DFT results

PBEsol predicts that Mg-for-Si substitution at the (011) twin boundary of MnP-structure NiSi (1.51 solute atoms per nm²) (remark: not checked against measurements; the solute's site lies off the boundary plane) has a lowest segregation energy relative to the same kind of site in bulk NiSi (negative if bound) of 0.10 eV.